First-principles data

| crystal | case | functional | remark | pKa at 25 °C |
|---|---|---|---|---|
| reaction [Cd(C₂H₇NO)(H₂O)₄]²⁺ + H₂O = [Cd(C₂H₇NO)(OH)(H₂O)₄]⁺ + H⁺ in water | ligand, in any protonation state: ethanolamine | ωB97M-V/C-PCM//B3LYP-D4 with no outer waters and a literature proton hydration energy | the same calculation in ωB97M-V/SMD missed its lab check | 8.6 |